First-principles data

## ordered In0.75Ga0.25Te0.75Se0.25 (space group Immm)
DFT (LDA) results
electronic density of states near the Fermi level (within about 0.2 eV): 0.418 states/eV per atom